Calculated properties

According to r²SCAN, monoclinic Cu$_2$MgSiS$_3$Te (Cm) has a mean atomic volume of 21 Å³ per atom.
At the GGA-PBEsol level, BaCaSbBr (R-3m) (remark: doubtful) shows a direction-averaged hole mass m$_h$ (harmonic mean) of 2.344 mₑ.
At the r²SCAN level, tetragonal intermetallic Ba$_4$ZnIn (P4/mmm) shows an orientationally averaged unscreened plasma frequency of 2.905 eV, an in-plane Drude plasma frequency of 3.241 eV, an intraband plasma frequency ω$_p$ (E ∥ c) of 2.076 eV, a direction-averaged resistivity scaling figure of merit (ρ$_{0λ}$) of 27.76 10⁻¹⁶ Ω m², a ρλ figure of merit for basal-plane transport of 22.41 10⁻¹⁶ Ω m² and a ρ$_0$ × λ (∥ c) of 53.14 10⁻¹⁶ Ω m².
At the MS0 level, RbNaZnS2 (C2/c) shows a calculated bandgap of 3.1 eV.
At the HSE level, orthorhombic TaNbAsP (Pmm2) (-3% (001) biaxial strain) shows a mean atomic volume of 16 Å³ per atom.
According to GGA-PBEsol, monoclinic SnSi$_4$Ge$_2$C$_3$ (Cm) has a calculated bandgap of 0.0 eV.
At the r²SCAN level, cubic intermetallic Ni$_3$PdZn$_8$ (Pm$\bar{3}$m) (remark: without LO-TO splitting) shows a maximum zone-center phonon frequency (no LO-TO splitting) of 237 cm⁻¹.
At the GGA-PBEsol level, hexagonal lanthanum nickel gallium arsenide La$_2$Ni$_2$GaAs (P$\bar{6}$m2) shows a K$_0$ of 93 GPa.
According to r2SCANh+SOC, orthorhombic SrCa$_3$Te$_2$S$_2$ (Cmmm) has a calculated smallest direct gap of 2.621 eV.
At the r2SCAN0 level, orthorhombic B$_2$NP (Pmn2$_1$) ([010] axis strained uniaxially by -0.75%) shows a calculated bandgap of 2.2 eV.
According to r²SCAN, monoclinic Ag$_2$CdGeSe$_3$S (Cm) has an electron effective mass of 0.08 mₑ.
At the rVV10 level, monoclinic iron tantalum telluride FeTaTe$_3$ (P2$_1$/m) shows a calculated bandgap of 0.0 eV.
At the r2SCAN+rVV10 level, trigonal intermetallic TaTi$_2$Co$_9$ (P$\bar{3}$m1) shows a mean atomic volume of 11 Å³ per atom.
According to DFT-LDA, cubic calcium tin fluoride CaSnF$_6$ (Fm$\bar{3}$m) (pressure: 4 GPa) has a mean atomic volume of 17 Å³ per atom.
According to rVV10, tetragonal intermetallic Ti$_6$IrPd (I4/mmm) has a calculated bandgap of 0.0 eV.
According to r²SCAN, tetragonal intermetallic RuSn$_2$ (I4/mcm) (-2% (110) biaxial strain) has a minimum optical phonon frequency ω$_{min}$ at the Γ point (imaginary modes negative) of 47.60 cm⁻¹.